First-principles data

Calculations on an O atom (bonded to 3 In and 1 Ga; 3.19 Å from the defect) at an O vacancy holding one H (charge -1; as H on metal; the missing O was bonded to 1 In, 1 Ga and 1 Zn; nearest metals Zn at 1.9 Å, Ga at 1.9 Å, In at 2.2 Å, Ga at 3.2 Å and In at 3.7 Å) in amorphous 3:2:1 indium-gallium-zinc oxide with LAK on r²SCAN geometries (remark: such values missed their lab check; a learned potential made the glass; metals trap two of the electrons, and in HSE06 such forms are almost never as stable as charge +1; the sign means little, as η is near 1) yield a ¹⁷O NMR quadrupolar coupling parameter C_Q of -3.00 MHz.

Calculations on Pd at the Σ11 (332)[1-10] symmetric tilt grain boundary of fcc Cu (solute swapped for a Cu atom 3.6 Å from the plane of the boundary, one per 1.20 nm² of boundary area) with r2SCAN (remark: this method missed its lab check) yield a segregation energy relative to a substitutional site in bulk Cu (negative = favorable segregation) of -0.12 eV.

With HSE06, we obtain for Be on In's site next to a vacancy of P in zinc-blende InP (F-43m) (in its lowest form at each charge) a ΔEf (q = 0) at a hydrostatic volume change ΔV/V0 = -1.5% of -198 meV, a ΔEf (q = 0) at a hydrostatic volume change ΔV/V0 = +1.5% of 173 meV, a ΔEf at -2% biaxial strain in the (001) plane, lowest-energy defect orientation, q = 0 of -355 meV, a ΔEf at +2% biaxial strain in the (001) plane, lowest-energy defect orientation, q = 0 of 152 meV, a formation enthalpy change of the defect in charge state 0 with uniaxial loading along [110] to -1% strain, preferred orientation of -142 meV and a formation enthalpy change of the defect in charge state 0 with uniaxial loading along [110] to +1% strain, preferred orientation of 12 meV.

With one-shot HSE06 on r²SCAN+rVV10 orbitals and geometries, we obtain for a vacuum-separated Hf0.5Zr0.5O2 (001) slab containing 6 cation planes and constructed from the non-centrosymmetric orthorhombic structure (space group Pca2_1) (c polar axis, Hf and Zr ordered in alternate planes, 1×2 lateral cell, 2 pairs of OH⁻ (positive face) and H⁺ (negative face), 2 In at Hf sites plus 1 O vacancy per 53 Å² cell, dopants in the surface cation layer of the positive face) (remark: the same calculation in r2SCAN+rVV10 missed its lab check; includes a lasting rearrangement of the host; includes a rearrangement of a face with the dopants in the middle) an E_seg(In) vs. slab center, negative means segregation is favored of -0.165 eV per In.

Calculations on Ni in an interstitial position in GaAl3P4 (P-43m) (ordered alloy) with r²SCAN with HSE06 band edges (remark: a lower state may be missing; less sure for a partly filled d or f shell) yield an ε(1+/0) − Ev of 0.70 eV and an Ec − ε(1+/0) of 1.61 eV.

With r²SCAN on HSE06 geometries, we obtain for a complex of substitutional Mg on the Si site and substitutional Cl on the C site in 4H-silicon carbide (4H polytype, charge 0, spin 1/2, on the hexagonal site of C and the quasi-cubic site of Si, about C1 symmetry, nucleus: C with 4 Si at 1.88 to 1.90 Å, 4.39 Å from the atom with the most spin) (remark: in a test radical the isotropic part was over 25% off the all-electron value) a ¹³C Fermi contact term a of 24.2 MHz and an anisotropic ¹³C HFC A_aniso (A∥ = A_iso + 2A_aniso) of 1.52 MHz.

With HISS, we obtain for an O vacancy near the interface of SiO2 on the polar faces of Al0.25Ga0.75N (5.9 Å into the amorphous SiO2 from interface 1, the metal face, (0001), of Al0.25Ga0.75N against SiO2, total charge 0, reaction: among the atoms of Si-Si + H2, a step that breaks H-H and forms Si-H and Si-H) (remark: one path at one site in one model; may include a change elsewhere in the stack; not checked against measurements) a final-state energy, EFS, with the bare neutral site and H2 in the gas phase as the energy zero of -3.08 eV.

With HSE06 on r²SCAN geometries, we obtain for a Ga atom (neighbours O at 1.90, 1.90, 1.95 and 2.05 Å; H at 1.66 Å; nearest metal Ga at 2.86 Å; 1.66 Å from the defect) at an O vacancy holding two H (charge 0; as two H on metals; the missing O was bonded to 3 Ga; nearest metals Ga at 2.0 Å, Ga at 2.1 Å, Ga at 2.5 Å, Ga at 3.4 Å and In at 3.5 Å) in amorphous ternary oxide containing indium and gallium in a mole ratio of 1 to 5 (remark: such values missed their lab check; a learned potential made the glass; the sign means little, as η is near 1) a gallium-71 quadrupolar coupling C_Q of 10.8 MHz and an asymmetry parameter η of the electric field gradient tensor of 0.98.

With rev-vdW-DF2, we obtain for Al(CH3CH(CH2)CH3)2* + RuF5* → Al(CH3CH(CH2)CH3)2F* + RuF4* on the Al/Ru-terminated RuAl(110) surface (remark: this method puts whole depositions too far uphill) a reaction energy with each species adsorbed separately of -1.58 eV.

With LAK ΔSCF on r²SCAN geometries, we obtain for the O atom (of those within 4 Å) whose 1s level changes most at interstitial H (charge -1) in amorphous 1:2:1 indium-gallium-zinc oxide (remark: not checked against measurements; a learned potential made the glass; most sites include a lasting rearrangement of the glass; most sites probably have a lower form) an O 1s ΔBE spread (1σ over 31 sites) of 0.44 eV.

With ωB97M-V/SMD//B3LYP-D4, we obtain for TS2 for H3PO4-assisted Si–Ge hydrolysis of SiH(OH)2-GeH3 (SiGe cluster model) in water (3 further explicit waters, etchant at 1 mol/L, associative path; at this point: Si-Ge breaks) a WBI(Si–Ge_leaving) of 0.36, an IAO charge on the central Si atom of 1.55 e and a q_IAO(leaving Ge) of -0.29 e.

Calculations on H2 on NH-precovered Rh(111) (7.9 NH/nm²) (in-plane cell area 1.01 nm²) with r²SCAN+rVV10//rev-vdW-DF2 (remark: the same calculation in rev-vdW-DF2 missed its lab check on clean surfaces; it may split as it lands; the slab's lower magnetic state isn't used; it binds differently on the clean surface) yield a ΔE_ads relative to the clean surface (positive = weaker adsorption) of 0.53 eV.

Calculations on vacancy-mediated Be diffusion in trimolybdenum silicide (Mo3Si) (Pm-3n) (Mo sublattice, paired with V_Mo, rich limits at the elemental references or the onset of spontaneous vacancy formation, other compounds not considered) with r2SCAN (remark: this method missed its lab check; an upper bound; diffusion in real samples may be far faster) yield an activation energy of diffusion with equilibrium vacancies, Mo-rich of 3.68 eV and an activation energy of diffusion with equilibrium vacancies, Si-rich of 3.24 eV.

With PBEsol, we obtain for polar orthorhombic HfO2 (space group 29) with cation-site La at 6.25% and compensating O vacancies on 1.56% of the O sublattice ((001) epitaxial film, biaxial strain of -2%, alloy modelled by one Hf30La2O63 SQS, spatially uniform switching where the spacer layers turn polar and the polar layers turn into spacers) (remark: not checked against measurements) a polarization switching barrier of 71.4 meV per formula unit, an E_reversed − E_initial (dopants fixed in place) of 38.7 meV per formula unit and a ½ΔP on switching, c-axis component of 54.8 μC/cm².

With HSE06 (relaxed in HSE06), we obtain for H_i in a-SnO2 (156-atom supercell, sample 4, EF at the CBM, referenced to ½H2) (remark: a learned potential made the glass; the activation energy is too high, to judge by measurements on In-Ga-Zn oxides) a formation energy of the most stable site plus percolation barrier for migration, charge +1 of -0.71 eV.

With r²SCAN+rVV10, we obtain for the etch step (*Si)(*SiH)2SiI + I(g) → (*SiH)2SiI2 + *Si• (I• breaking the Si-Si back bond) on Si(110) whose top-layer Si atoms each carry one H (surface area of 1.25 nm² per cell) (remark: this method missed its lab check on barriers; semilocal DFT tends to lower or remove radicals' barriers; without the halogen atom's spin-orbit coupling) a relative energy of the transition state, with the separated reactants as zero of 0.21 eV.

Calculations on gaseous V(OH)(OEt)3 (name: triethoxo(hydroxo)vanadium) with binary-encounter-Bethe (BEB) theory on Hartree-Fock orbitals with an ωB97M-V threshold (remark: not checked against measurements) yield a 50 eV total electron ionisation (EI) cross-section of 21.8 Å², a 70 eV total electron ionisation (EI) cross-section of 24.1 Å², a 100 eV total electron ionisation (EI) cross-section of 24.3 Å², a 200 eV total electron ionisation (EI) cross-section of 20.3 Å², a 500 eV total electron ionisation (EI) cross-section of 12.4 Å² and a 1000 eV total electron ionisation (EI) cross-section of 7.65 Å².

Calculations on an ordered monolayer of the phosphonic acid C6H7O3P (R-PO(OH)2 → RPO3H* + ½ H2, R = phenyl) on bare θ-TaN(0001), ending in Ta (3.84 molecules per nm², 2 per cell) with r²SCAN+rVV10 on rev-vdW-DF2 geometries (remark: not checked against measurements; the uncoated surface has a lower, rebuilt form; not every molecule is bonded to the surface; a ring has leant over, and binds through its carbons; a proton has passed between the heads, so the equation gives their average form) yield a reaction energy per molecule relative to the uncoated surface and gas-phase molecules (negative = favorable) of -3.98 eV.

With r2SCAN, we obtain for interstitial Ni at the threading screw (c-type) dislocation in aluminum nitride (AlN) (P63mc) (screw dislocation, b = [0001], line parallel to b, lowest-energy core configuration found, 1 defect per 10.0 Å of dislocation length) (remark: not checked against measurements) a charge transition level ε(+1/0) at the dislocation core, relative to the bulk VBM of 1.75 eV, a charge transition level ε(0/-2) at the dislocation core, relative to the bulk VBM of 3.16 eV, a (+2/+1) transition level above the bulk valence band maximum for the defect in bulk material of 1.43 eV, a (+1/0) transition level above the bulk valence band maximum for the defect in bulk material of 2.13 eV and a (0/-2) transition level above the bulk valence band maximum for the defect in bulk material of 4.86 eV.

With ωB97M-V//ωB97X-D3(BJ), we obtain for the gas-phase dissociative electron attachment e⁻ + MnCp(CO)(PH3) → Mn(CO)(PH3) + Cp⁻ (remark: not checked against measurements; a ground state's spin is unsure) a thermochemical reaction threshold ΔE(0 K) of 2.07 eV.

With HSE06 ΔSCF on r²SCAN+rVV10 geometries, we obtain for a surface N atom (bonded to 2 H, and to C of the adsorbate; accepting an H bond from N, donating an H bond to N; 0.9 Å above the adsorbate-free surface's top heavy atom) beside reacted CO (turned into CH2NO (with NH2 from the slab, on Ga)) on GaN(10-10) surface with every topmost Ga capped by one NH2 and every topmost N by one H (surface coverage 1.01 nm⁻²) (remark: its lab check passed, but had no case like this; other products may be lower) a BE(N 1s) relative to E_vac of the surface prior to adsorption (single-line experimental calibration) of 403.73 eV and a N 1s core-level shift with respect to the substrate line of 2.55 eV.

Calculations on W on Ga's site with added H near the interface of amorphous Al2O3 on β-Ga2O3(-201) (2.3 Å into β-Ga2O3 from interface 1) with HSE06 (remark: one site in one model; this method missed its lab check) yield an isotropic W-183 hyperfine coupling constant of the atom with the largest spin density, charge state 0 of -166.4 MHz.

Calculations on NH3 on the (211) surface of iridium precovered with 14.6 fluorine atoms per nm² (in-plane cell area 1.09 nm²) with rev-vdW-DF2 (remark: the layer has a lower arrangement that the search missed) yield a net Bader charge of the adsorbate of 0.40 e, a ΔΦ_ads of -0.01 eV and a top harmonic vibrational frequency of the adsorbed species of 3360 cm⁻¹.

With HSE06 on r²SCAN geometries, we obtain for a Ga atom (neighbours O at 1.84, 1.84 and 1.89 Å; H at 1.60 Å; nearest metal Ga at 3.07 Å; 1.6 Å from the defect) at an O vacancy holding one H (charge 0; as H on metal; the missing O was bonded to 1 In, 1 Ga and 1 Zn; nearest metals Ga at 1.7 Å, Zn at 2.2 Å, In at 2.3 Å, Ga at 2.8 Å and Ga at 3.3 Å) in low-density a-InGaZnO4 (ρ = 5.53 g/cm³) (remark: not checked against measurements; a learned potential made the glass; it may ionize in a larger cell; this method's Ga and In couplings were 30 to 70% too small in two measured radicals; the isotropic part lacks core polarization; this form is never the stable one in HSE06) an isotropic ⁶⁹Ga hyperfine interaction A_iso of 289 MHz, a smallest-magnitude principal component of the ⁶⁹Ga HFC tensor of 275 MHz, a ⁶⁹Ga hyperfine coupling Ayy (intermediate-magnitude principal value) of 275 MHz and a ⁶⁹Ga hyperfine tensor eigenvalue of greatest magnitude of 315 MHz.